DFT results

formula; case; method; remark; energy relative to the wz film [meV per formula unit]
AlN in the flat-layer P6_3/mmc-type hexagonal structure (planarity imposed), with Zn on 16.7% and Zr on 16.7% of cation sites; in-plane lattice fixed to that of wurtzite (0001) at -3% biaxial strain, one Al32Zn8Zr8N48 special quasirandom structure; r2SCAN+rVV10; not checked against measurements; 509.2